DFT results

compound & case & theory & remark & result \\
\hline
Al(C2H5)3* dissociation to Al(C2H5)2* + C2H5* on Ir-precovered IrAl(110) (Al/Ir termination, 15.6 Ir adatoms nm⁻²) & cell cross-section 1.02 nm^2 & optB88-vdW//rev-vdW-DF2 & the same calculation in rev-vdW-DF2 missed its lab check on clean surfaces' barriers; no saddle, as the path falls straight to the products & energy of the highest point on the proposed path relative to the gas-phase reactant -3.20 eV \\
the reaction Mo(acac)3* → Mo(acac)2* + acac* on Mo(110) precovered with 1.1 acac per nm² & 1.75 nm² cell, acac: acetylacetonate & rev-vdW-DF2 & this method missed its lab check on clean surfaces' barriers; the barrier may be far too high, as the path may not begin at the reactant's lowest pose; the layer rearranges into a higher form than its reference, and a lower one may exist; close to its periodic image, so may depend on the cell's size; the search may have missed a lower arrangement of the layer; no saddle, and the path may rise further & energy of the highest point on the proposed path relative to the gas-phase reactant -5.54 eV \\
RhCl(PF3)2(ads) → RhCl(PF3)(ads) + PF3(ads) on Zn-covered Rh(111), initial Zn coverage 15.9 atoms nm⁻² & cell cross-section 1.57 nm^2 & r2SCAN+rVV10//rev-vdW-DF2 & the same calculation in rev-vdW-DF2 missed its lab check on clean surfaces' barriers; no saddle was found on the path; the slab's lower magnetic state isn't used & energy of the highest point on the proposed path relative to the gas-phase reactant -1.39 eV; E_top − E_top(clean surface) for the proposed reaction path, both vs. gas phase 2.28 eV \\
SiH2(CH3)2* dissociation to SiH(CH3)2* + H* at the (0001) surface of cobalt & - & RPBE//rev-vdW-DF2 & it probably has a faster way to split; no saddle was found on the path; further bonds break past the saddle; the top lies below the separated reactants or products & energy of the highest point on the proposed path relative to the gas-phase reactant 0.18 eV \\